[r²SCAN] anatase titanium dioxide [I4_1/amd], Al_{Ti} defect, charge -1 (remark: such values missed their lab check, which had only other elements): initial-state Ti 2p core-level shift (CLS) in binding energy vs. pristine bulk, mean over 4 atoms 3.0 Å from the defect centre = -0.12 eV, initial-state Ti 2p core-level shift (CLS) in binding energy vs. pristine bulk, mean over 4 atoms 3.7 Å from the defect centre = -0.17 eV